Simulation summary

Crystal, Space group, Case, Functional, Remark, Lowest optical phonon at the zone centre (negative if imaginary) [cm⁻¹]
CsRbHOCl, P1, +0.75% biaxial strain in the (001) plane, MACE-MPA-0 (machine-learned potential), -, 37.29
La3BiAs2, Immm, -, rev-vdW-DF2, -, 63.04
Ir2VZn, P4/mmm, +1% biaxial strain in the (001) plane, r2SCAN meta-GGA, -, 84.85
SO2, P212121, +4.5% shear strain between [001] and [010], rVV10, -, 57.89
ordered CaCuSi0.5Ge0.5, P-6m2, -, r2SCAN meta-GGA, doubtful: it relaxed to a cell whose proportions differ from the given one's by over 8%, 79.44
CuNiPtZr, Pmmm, -, DFT (PBEsol), -, 117.9
P3S2TeY6, C2/m, +2.25% shear strain between [100] and [010], DFT (PBEsol), -, 93.56
STi2Y, R3m, -, DFT (PBEsol), -, 65.94
Cu3Hg2Pd, P-3m1, -, DFT (PBEsol), -, 58.72
ordered Ba0.5Sr0.5PbO3, Imm2, -, HSE06 hybrid DFT, -, -50.55
Ni2Ta, Cmmm, -, HSE06 hybrid DFT, -, 64.41
In2N4ScY, P4mm, +2% biaxial strain in the (001) plane, HSE06 hybrid DFT, -, 48.18